Computed values

## Hg2SnI2 (space group Cmmm)
r²SCAN+rVV10 results
field gradient Vzz (Hg): -28.5 ×10²¹ V/m²
field gradient's asymmetry (Hg): 0.11
quadrupole coupling size (Hg): 266 MHz
highest NQR line (Hg): 133 MHz